Simulation summary

At the r2SCAN level, CuInSe2 (copper indium diselenide) [I-42m, No. 121] shows a formation energy per atom of -0.48 eV per atom. Measurements on CuInSe2 (I-42d) find a formation enthalpy of -200 kJ/mol.
According to optPBE-vdW, the (1 1 0) face of intermetallic ScHfRhZn [P4mm, No. 99] (9.1 Å thick film) (remark: doubtful: it includes the strain energy of another functional's geometry) has a surface energy γ of 1.50 J/m².
At the MACE-MPA-0 (machine-learned potential) level, LuZrCoNiAl [Pmm2] shows a mean atomic volume of 16.8 Å³/atom.
At the SOGGA level, the (100) surface of MnB [Cmcm] (4.4 Å film) shows a density of electronic states g(E) within roughly 0.2 eV on either side of the Fermi level of 0.803 states/eV per atom, a spin polarization around the Fermi energy of -23.65 % and a largest on-site spin moment of 2.941 Bohr magnetons.
According to r2SCAN, the (3 1 1) face of Cu3Au-type TaIr3 (7.0 Å thick film) has an average nearest-neighbour interatomic distance of 2.627 angstrom, a vertical distance between the film's topmost and bottommost nuclei of 5.612 angstrom and a shortest nearest-neighbor distance of 2.597 angstrom.
At the HSE06 level, the (11-20) face of IrB (iridium monoboride) [P-6m2, No. 187] (7.5 Å thick film) (remark: doubtful: it includes the strain energy of another functional's geometry) shows a surface energy γ of 2.38 J/m².
At the PBEsol+D3(BJ) level, F substituting for B in AlB2 [P6/mmm] (1 in 36) (remark: doubtful: it includes the strain energy of another functional's geometry) shows a ΔE_sub of 1.60 eV.
At the HSEsol level, the (1 1 0) face of intermetallic Ir4Zn5 [I4/mmm, No. 139] (5.6 Å thick film) shows a density of electronic states g(E) within roughly 0.2 eV on either side of the Fermi level of 0.536 states/eV per atom.
According to r2SCAN, a neutral Al-site vacancy (next to 8 Co) in intermetallic Co2PtNi2Al5 [P4mm, No. 99] (40-atom cell, chemical potentials of the pure elements) has a formation energy E_f of 3.33 eV.
According to r2SCAN, neutral antisite vanadium on the Ti sublattice (site 4 of 4) in ZrTi4VN6 (zirconium titanium vanadium nitride) [P1, No. 1] (cell size N_atoms = 36) has an average displacement of first-nearest-neighbor atoms away from the defect site of 0.017 angstrom and a max. displacement of host atoms of 0.220 angstrom.
According to r2SCAN, Zn substituting for Ga in Sc3GaCN [P-3m1] (1 in 6) has a density of electronic states g(E) within roughly 0.4 eV on either side of the Fermi level of 0.532 states/eV per atom.
According to r2SCAN+SOC, Ta substituting for Sc in CaScTiPt2 [I-4m2] (1 in 5) (remark: doubtful: it includes the strain energy of another functional's geometry) has a ΔE_sub of 1.09 eV.